We ran r2SCAN on AlBN2 in P3m1 and found that its CBM effective mass is 0.49 m_e. We ran r2SCAN on ordered Hf0.5Ti0.5O2 in C2/m and found that its CBM effective mass is 2.24 m_e. When Sr3Hf2SnO9 in P4/mmm (+5.4% shear strain between [110] and [001]) is calculated with r2SCAN, the CBM effective mass is 0.43 m_e. When La4MgOS6 in P63mc (+3% uniaxial strain along [0001]) is calculated with PBE (remark: doubtful), the CBM effective mass is 2.64 m_e. When ZnTe in F-43m is calculated with PBE, the CBM effective mass is 0.08 m_e. As measured, ZnTe (F-43m) has an electron mass of 0.12 m_e (cubic (Td), single crystal). We ran PBE on monoclinic ZrO2 in P21/c (+2% uniaxial strain along [001], other dimensions held) and found that its CBM effective mass is 1.61 m_e. When MoO3 in Ama2 (on the lattice of CrO3) is calculated with PBE+D3(BJ) (remark: doubtful), the CBM effective mass is 5.70 m_e. When hexagonal diamond (C) (at 8 GPa) is calculated with PBEsol+D3, the CBM effective mass is 0.37 m_e. When C (diamond, Fd-3m) at ambient pressure is measured, the electron mass is 0.386 m_e (single crystal, conductivity, time-resolved cyclotron resonance). When Hf2ZrTiO8 in Pm (+4.5% biaxial strain in the (010) plane) is calculated with PBE (remark: doubtful), the CBM effective mass is 4.62 m_e. We ran LDA on InGa3Al4N8 in Cm and found that its CBM effective mass is 0.24 m_e. We ran LDA on SiH in P-3m1 (-1% biaxial strain in the (0001) plane) and found that its CBM effective mass is 0.29 m_e. We ran r2SCAN on Pb2SnTiO6 in Fm-3m and found that its CBM effective mass is 0.31 m_e. When cubic CaTiO3 in Pm-3m is calculated with PBE, the CBM effective mass is 0.55 m_e. We ran LDA on Mg2SnS4 in Pnma (-1.2% uniaxial strain along [010]) and found that its CBM effective mass is 0.24 m_e. When LiLaTa2O7 in I-4m2 is calculated with PBEsol, the CBM effective mass is 0.51 m_e. We ran PBEsol on SnGe2Si3N8 in C2 and found that its CBM effective mass is 0.31 m_e.